Computed values

At the r²SCAN, intrinsic part, bands filled at 300 K level, HfIr3Te2 in P-3m1 shows a spin Hall conductivity in r2SCAN of 661 ħ/e S/cm and a spin Hall conductivity in r2SCAN with the spin along its own flow of 312 ħ/e S/cm.

According to r²SCAN, intrinsic part, bands filled at 300 K, BiSbTl in P-6m2, #187 has a spin Hall conductivity in r2SCAN of 830 ħ/e S/cm and a spin Hall conductivity in r2SCAN with the spin along its own flow of 271 ħ/e S/cm.

At the r²SCAN, intrinsic part, bands filled at 300 K level, Pd3Pb2Sb in P63/mmc shows a spin Hall conductivity in r2SCAN of 277 ħ/e S/cm and a spin Hall conductivity in r2SCAN with the spin along its own flow of 318 ħ/e S/cm.

According to r²SCAN, intrinsic part, bands filled at 300 K, Pt2Nb3O7 in Pmma has a spin Hall conductivity in r2SCAN of 128 ħ/e S/cm and a spin Hall conductivity in r2SCAN with the spin along its own flow of 198 ħ/e S/cm.

According to r²SCAN, intrinsic part, bands filled at 300 K, Pt4InBi2Te in P-6m2 has a spin Hall conductivity in r2SCAN of 423 ħ/e S/cm and a spin Hall conductivity in r2SCAN with the spin along its own flow of 175 ħ/e S/cm.

At the r²SCAN, intrinsic part, bands filled at 300 K level, Bi4S in R-3m, #166 shows a spin Hall conductivity in r2SCAN of 385 ħ/e S/cm and a spin Hall conductivity in r2SCAN with the spin along its own flow of 78 ħ/e S/cm.

At the r²SCAN, intrinsic part, bands filled at 300 K level, Ge2Ir3 in P-3m1, #164 shows a spin Hall conductivity in r2SCAN of 101 ħ/e S/cm and a spin Hall conductivity in r2SCAN with the spin along its own flow of 103 ħ/e S/cm.

At the r²SCAN, intrinsic part, bands filled at 300 K level, HgPt2Te3 in P-3m1, #164 shows a spin Hall conductivity in r2SCAN of 267 ħ/e S/cm and a spin Hall conductivity in r2SCAN with the spin along its own flow of 16 ħ/e S/cm.

According to r²SCAN, intrinsic part, bands filled at 300 K, Au2Hg3La in P6/mmm, #191 has a spin Hall conductivity in r2SCAN of 389 ħ/e S/cm.